Simulation summary

[r2SCAN] amorphous Si81Ca19 oxynitride with 14% N (remark: a learned potential made the glass): static relative permittivity = 6.08
[r2SCAN] amorphous Sb23Se77 (remark: a learned potential made the glass): static relative permittivity = 19.5
[a learned potential] amorphous 74.3SiO2–19.8Al2O3–6TiO2 (mol%): ρ = 2.366 g cm⁻³, atomic density (N) = 69.56 atoms/nm³, average coordination number of the cations = 4.092
[r²SCAN+rVV10] a-Si18In14Te49Se19 (remark: a learned potential made the glass): ρ = 4.810 g cm⁻³, Young modulus = 19.7 GPa, average coordination number = 2.84, mean bond length = 2.623 angstrom, formation energy = -0.198 eV/atom